{"compound": "rhombohedral BCa2ClN2", "space_group": "R-3m", "method": "r2SCAN, of the electrons alone, at long wavelengths", "index of refraction": 1.825, "birefringence": 0.090}
{"compound": "rhombohedral NaInHfBr6 (sodium indium hafnium bromide)", "space_group": "R3", "method": "r2SCAN+rVV10", "average volume per atom [Å³/atom]": 31}
{"compound": "rhombohedral W2AlB6 (tungsten aluminum boride)", "space_group": "R-3m", "method": "r2SCAN", "magnetization M [μ_B/atom]": 0.0}
{"compound": "cubic CoTi2S4 (cobalt titanium sulfide)", "space_group": "Fd-3m", "method": "PBEsol, Reuss's bound at 300 K", "PBEsol-calculated K_Reuss at 300 K [GPa]": 102.2}